DFT results

When a neutral Sc-on-Ge antisite in Sc2Ge2Te5 (space group P-3m1) (36-atom cell) is calculated with LDA (remark: doubtful), the net magnetic moment of the simulation cell (spin only) is 0.000 μ_B and the largest on-site spin moment is 0.000 μ_B.
We ran r2SCAN+rVV10 on substitutional Sb on the Te site (Sb_Te) in a sheet of InTe (1 out of 18) and found that its net magnetic moment of the simulation cell (spin only) is 1 μ_B and its largest on-site spin moment is 0.206 μ_B.
When a neutral I vacancy (site 2 of 4) in Cs3La3Si2I4 (space group Cc) (24-atom cell) is calculated with AM05, the net magnetic moment of the simulation cell (spin only) is 1 μ_B and the largest on-site spin moment is 0.434 μ_B.
We ran rSCAN on a neutral Te vacancy in Mo2S2SeTe (space group P3m1) (24-atom cell) (remark: doubtful) and found that its net magnetic moment of the simulation cell (spin only) is 0.125 μ_B and its largest on-site spin moment is 0.047 μ_B.
We ran r2SCAN on substitutional Zn on the Al site (Zn_Al) in GaAlO3 (space group R32) (with 25% zinc) and found that its net magnetic moment of the simulation cell (spin only) is 0.999 μ_B and its largest on-site spin moment is 0.129 μ_B.
We ran PBEsol on a neutral Mg-on-Si antisite (Mg_Si) in chalcopyrite MgSiAs2 (32-atom simulation cell) (remark: doubtful: the moment doesn't fit the electron count, so bands are partly filled on this k-mesh) and found that its net magnetic moment of the simulation cell (spin only) is 1.123 μ_B and its largest on-site spin moment is 0.073 μ_B.
We ran PBE0 on a neutral P vacancy (V_P) (next to 1 Al and 3 Ga) in ordered Ga0.5Al0.5P (space group P3m1) (36-atom simulation cell) (remark: doubtful) and found that its net magnetic moment of the simulation cell (spin only) is 1 μ_B.
When a neutral Ti-on-W antisite (Ti_W) in TiWN2 (space group Pmm2) (32-atom simulation cell) is calculated with HSEsol (remark: doubtful: the moment doesn't fit the electron count, so bands are partly filled on this k-mesh), the net magnetic moment of the simulation cell (spin only) is 0.749 μ_B and the largest on-site spin moment is 0.224 μ_B.
When substitutional F on the O site (F_O) (site 3 of 10) in YScSiO5 (space group C2) (1 out of 20) is calculated with PBEsol, the net magnetic moment of the simulation cell (spin only) is 1 μ_B and the largest on-site spin moment is 0.200 μ_B.
We ran r2SCAN on substitutional Nb on the Ti site (Nb_Ti) in ordered Hf0.5Ti0.5O2 (space group Pmma) (1 out of 4) (remark: doubtful) and found that its net magnetic moment of the simulation cell (spin only) is 0.266 μ_B and its largest on-site spin moment is 0.333 μ_B.
We ran PBEsol+U+D3(BJ) on substitutional Cu on the Zn site (Cu_Zn) (site 2 of 2) in ordered Mg0.5Zn0.5O (space group R3m) (1 out of 8) and found that its net magnetic moment of the simulation cell (spin only) is 1 μ_B and its largest on-site spin moment is 0.554 μ_B.
When a neutral Ti vacancy (V_Ti) in rutile TiO2 (space group P42/mnm) (24-atom simulation cell) is calculated with revPBE, the net magnetic moment of the simulation cell (spin only) is 3.969 μ_B and the largest on-site spin moment is 0.748 μ_B.
When P substituting for O in geikielite (MgTiO3) (space group R-3) (8.33% P) is calculated with PBEsol, the net magnetic moment of the simulation cell (spin only) is 1 μ_B and the largest on-site spin moment is 0.401 μ_B.
We ran RPBE on Ga substituting for Ge in ilmenite-type ZnGeO3 (space group R-3) (25% Ga) and found that its net magnetic moment of the simulation cell (spin only) is 1 μ_B and its largest on-site spin moment is 0.087 μ_B.
When substitutional B on the Si site (B_Si) (site 2 of 4) in SiO2 (space group P1) (1 out of 8) is calculated with PBE, the net magnetic moment of the simulation cell (spin only) is 1 μ_B and the largest on-site spin moment is 0.232 μ_B.
We ran r2SCAN on a neutral In vacancy (V_In) (site 1 of 3) in ordered In0.5Ga0.5As (space group P3m1) (48-atom simulation cell) (remark: doubtful: the moment doesn't fit the electron count, so bands are partly filled on this k-mesh) and found that its net magnetic moment of the simulation cell (spin only) is 1.13 μ_B and its largest on-site spin moment is 0.319 μ_B.
We ran MS2 on a neutral Al vacancy (V_Al) (next to 3 N and 1 P) in Al3NP2 (space group P3m1) (24-atom simulation cell) (remark: doubtful: the moment doesn't fit the electron count, so bands are partly filled on this k-mesh) and found that its net magnetic moment of the simulation cell (spin only) is 1.887 μ_B and its largest on-site spin moment is 0.203 μ_B.
When a neutral Si vacancy (V_Si) (site 2 of 8) in ordered Si0.5Ge0.4375Sn0.0625 (space group Cm) (48-atom simulation cell) is calculated with MS2 (remark: doubtful), the net magnetic moment of the simulation cell (spin only) is 0.222 μ_B and the largest on-site spin moment is 0.040 μ_B.
When a neutral Ge vacancy (V_Ge) in Li2GeTeO6 (space group R3) (40-atom simulation cell) is calculated with r2SCAN, the net magnetic moment of the simulation cell (spin only) is 4 μ_B and the largest on-site spin moment is 0.536 μ_B.
When substitutional Sb on the Se site (Sb_Se) (site 2 of 4) in Cd3Hg3S2Se4 (space group P3m1) (with 25% antimony) is calculated with PBEsol (remark: doubtful), the net magnetic moment of the simulation cell (spin only) is 0.111 μ_B and the largest on-site spin moment is 0.035 μ_B.
When a neutral N vacancy (V_N) in w-BN (48-atom simulation cell) is calculated with r2SCAN, the net magnetic moment of the simulation cell (spin only) is 1 μ_B and the largest on-site spin moment is 0.218 μ_B.
When substitutional Cu on the Cd site (Cu_Cd) in MgCdZn2O4 (space group Pm) (1 out of 4) is calculated with PBE, the net magnetic moment of the simulation cell (spin only) is 0.999 μ_B and the largest on-site spin moment is 0.575 μ_B.
When a neutral Hf vacancy (V_Hf) in ordered Hf0.5Zr0.5O2 (space group P-4m2) (24-atom simulation cell) is calculated with PBE, the net magnetic moment of the simulation cell (spin only) is 4 μ_B and the largest on-site spin moment is 0.732 μ_B.
When substitutional In on the Zn site (In_Zn) in ZnZrO3 (space group R3c) (1 out of 8) is calculated with PBEsol (remark: doubtful: the moment doesn't fit the electron count, so bands are partly filled on this k-mesh), the net magnetic moment of the simulation cell (spin only) is 0.894 μ_B and the largest on-site spin moment is 0.281 μ_B.
We ran r2SCAN on a neutral K self-interstitial (K_i) in ordered KCl0.8I0.2 (space group C2/m) (30-atom simulation cell) (remark: doubtful: the moment doesn't fit the electron count, so bands are partly filled on this k-mesh) and found that its net magnetic moment of the simulation cell (spin only) is 0.557 μ_B and its largest on-site spin moment is 0.012 μ_B.
We ran HSE06 on a neutral O vacancy (V_O) (next to 2 Li and 4 Mg) in LiMg6MnO8 (space group P4/mmm) (32-atom simulation cell) and found that its net magnetic moment of the simulation cell (spin only) is 8.61 μ_B and its largest on-site spin moment is 3.899 μ_B.
We ran r2SCAN on N substituting for S (6-fold site) in CsFeS2 (space group Imm2) (1 in 16) and found that its net magnetic moment of the simulation cell (spin only) is 1 μ_B and its largest on-site spin moment is 3.298 μ_B.
When substitutional N on the O site (N_O) (site 1 of 4) in CdZnSnO4 (space group Pmc21) (with 12.5% nitrogen) is calculated with PBE (remark: doubtful: the k-mesh, or the interpolation on it, may be too coarse), the net magnetic moment of the simulation cell (spin only) is 1.029 μ_B.
We ran PBE on substitutional Bi on the Si site (Bi_Si) in GeSi2O6 (space group C2) (1 out of 8) and found that its net magnetic moment of the simulation cell (spin only) is 1 μ_B and its largest on-site spin moment is 0.266 μ_B.
When substitutional P on the S site (P_S) in MgBe4SSe4 (space group Imm2) (1 out of 5) is calculated with PBEsol, the net magnetic moment of the simulation cell (spin only) is 1 μ_B and the largest on-site spin moment is 0.217 μ_B.
We ran r2SCAN on a neutral N vacancy (V_N) (site 2 of 4) in Sc3Al2GaN6 (space group R3) (24-atom simulation cell) and found that its net magnetic moment of the simulation cell (spin only) is 1 μ_B and its largest on-site spin moment is 0.076 μ_B.
When a neutral S vacancy (V_S) in ordered MoS0.5Te1.5 (space group P3m1) (24-atom simulation cell) is calculated with PBE (remark: doubtful), the net magnetic moment of the simulation cell (spin only) is 0.122 μ_B and the largest on-site spin moment is 0.040 μ_B.